Simulation summary

* Pt8Ge (space group I4/mmm), (110) surface, 11.7 Å film: r2SCAN average nearest-neighbor distance ⟨dNN⟩ 2.667 Å, film thickness t from the outermost nuclear positions 9.593 Å, shortest nearest-neighbor distance 2.588 Å
* triclinic vanadium dioxide(010) surface (space group P-1, triclinic), thickness t = 5.0 Å: HSE06 (remark: doubtful: it includes the strain energy of another functional's geometry) E_surf 0.46 J/m^2
* Cu2S5Sb2, antimony-site titanium in a sheet, 1/8 substitution: r2SCAN+D3(BJ)-ATM vacuum work function 6.02 eV
* rock-salt niobium carbide (space group Fm-3m, cubic), niobium-site bismuth, 1/16 substitution: r2SCAN+rVV10 substitutional energy 7.39 eV